DFT results

Q: What does r2SCAN+D3(BJ) give for Cs2Na3LiBiAs (space group Pm) (remark: without LO-TO splitting)?
A: The highest-frequency Γ mode without LO–TO splitting is 286 cm^-1.

Q: What does HISS give for Be4Te3Se (space group Amm2) (+3% biaxial strain in the (010) plane, other dimensions held) (remark: without LO-TO splitting)?
A: The highest-frequency Γ mode without LO–TO splitting is 508 cm^-1.

Task: estimate the PET-OMAD-S (machine-learned potential) result for Al₇Pt (space group No. 2) (remark: without LO-TO splitting).
Answer: highest-frequency Γ mode without LO–TO splitting 371 cm^-1

Q: What does DFT (PBEsol) give for Cu₃BaO₄ (space group No. 65) (+3% biaxial strain in the (010) plane, other dimensions held) (remark: without LO-TO splitting)?
A: The highest-frequency Γ mode without LO–TO splitting is 510 cm^-1.

Q: What does EAM (force field) give for Al₅W (space group No. 155) (+3.6% uniaxial strain along [1-100], other dimensions held) (remark: doubtful: it relaxed to a cell whose proportions differ from the given one's by over 8%; without LO-TO splitting)?
A: The highest-frequency Γ mode without LO–TO splitting is 259 cm^-1.

Q: What does DFT (PBEsol) give for WZnF₆ (space group No. 148) (remark: without LO-TO splitting)?
A: The highest-frequency Γ mode without LO–TO splitting is 606 cm^-1.

Task: estimate the DFT (r2SCAN) result for CuAu2Zn (space group I-4m2) (remark: without LO-TO splitting).
Answer: highest-frequency Γ mode without LO–TO splitting 160 cm^-1

Q: What does DFT (PBEsol) give for SnSi₃ (space group No. 164) (remark: without LO-TO splitting)?
A: The highest-frequency Γ mode without LO–TO splitting is 465 cm^-1.

Task: estimate the DFT (r2SCAN) result for BaPb2SnTe4 (space group P4/mmm) (remark: without LO-TO splitting).
Answer: highest-frequency Γ mode without LO–TO splitting 139 cm^-1

Task: estimate the PET-OMat-S+D3(BJ) (machine-learned potential) result for CaTc2O8 (space group P-3m1) (remark: without LO-TO splitting).
Answer: highest-frequency Γ mode without LO–TO splitting 945 cm^-1

Task: estimate the Stillinger-Weber (force field) result for ZnHg₄Se₂Te₃ (space group No. 44) (+1.5% shear strain between [001] and [010]) (remark: without LO-TO splitting).
Answer: highest-frequency Γ mode without LO–TO splitting 288 cm^-1

Q: What does DFT (r2SCAN) give for ZnAu₂Sr₂Si₅ (space group No. 38) (-0.5% uniaxial strain along [100]) (remark: without LO-TO splitting)?
A: The highest-frequency Γ mode without LO–TO splitting is 351 cm^-1.

Task: estimate the DFT (r2SCAN) result for CuAlSTe (space group Cc) (+2% biaxial strain in the (001) plane) (remark: without LO-TO splitting).
Answer: highest-frequency Γ mode without LO–TO splitting 404 cm^-1

Task: estimate the DFT (r2SCAN) result for SnMg₄GeO₈ (space group No. 216) (remark: without LO-TO splitting).
Answer: highest-frequency Γ mode without LO–TO splitting 776 cm^-1

Q: What does DFT (PBEsol) give for Al₃GaInSb₅ (space group No. 160) (remark: without LO-TO splitting)?
A: The highest-frequency Γ mode without LO–TO splitting is 322 cm^-1.

Task: estimate the DFT (PBEsol) result for V₅Si (space group No. 65) (at 3 GPa) (remark: without LO-TO splitting).
Answer: highest-frequency Γ mode without LO–TO splitting 403 cm^-1